Calculated properties

formula  system  method  remark  Hf 4f7/2 relative binding energy (substrate line set to zero) [eV]  initial-state contribution to the Hf 4f7/2 core-level shift relative to the substrate peak [eV]  Hf 4f7/2 final-state shift vs. the substrate line [eV]
a-HfO2 with F coverage of 6.7 nm⁻²  surface Hf atom (bonded to 5 O and F, and to O of the adsorbate; 3.3 Å below the adsorbate-free surface's top heavy atom) beside intact adsorbed acetylacetone (enol), adsorbate coverage of 0.84 per nm²  r2SCAN ΔSCF on r2SCAN+rVV10 geometries  its lab check passed, but had no case like this; one small patch, and a learned potential made the glass; the surface is metastable, as it has a lower form; less sure for a transition metal in a compound  0.69  0.61  0.08